Simulation summary

compound  space group  functional  result
BaSn₂F₁₀  C2/c  r²SCAN  electrons per atom (filled shells, Ba 5p) 6.0; band centre from the valence band top (filled shells, Ba 5p) -8.15 eV; electrons per atom (filled shells, Sn 5s) 0.5; band centre from the valence band top (filled shells, Sn 5s) -5.33 eV; electrons per atom (filled shells, Sn 5p) 0.7; band centre from the valence band top (filled shells, Sn 5p) -2.88 eV
Ba₄InSn  C2/c  r²SCAN  electrons per atom (filled shells, Ba 5p) 6.0; band centre from the Fermi level (filled shells, Ba 5p) -14.42 eV; electrons per atom (filled shells, In 5s) 1.7; band centre from the Fermi level (filled shells, In 5s) -4.74 eV; electrons per atom (filled shells, In 5p) 3.3; band centre from the Fermi level (filled shells, In 5p) -0.61 eV